{"formula": "cubic FeCoIrAl", "sg": "F-43m", "xc": "r²SCAN", "volume [Å³ per atom]": 12.7}
{"formula": "rhombohedral Na4Y3BiS8", "sg": "R-3m", "xc": "r2SCAN shifted to the HSE06 gap + SOC", "onset of direct absorption at 1 per μm [eV]": 3.22, "calculated onset above band gap [eV]": 0.30, "onset of direct absorption at 10 per μm [eV]": 3.22, "direct absorption at 589 nm [per μm]": 0.00, "efficiency of an ideal solar cell 0.5 μm thick by direct absorption [%]": 2.4}